Simulation summary

Q: What does r²SCAN give for BaBPO₅ (barium borophosphate) (#152)?
A: The maximum longitudinal piezoelectric stress coefficient is 0.10 C m⁻², the maximum longitudinal piezoelectric coefficient d33* is 1.4 pC/N, the maximum piezoelectric strain constant in shear is 5.2 pC/N, the abs(dh) is 0.0 pC/N, the highest longitudinal piezoelectric coefficient g is 19.5 mV m/N and the largest electromechanical coupling k_t² is 0.1 %.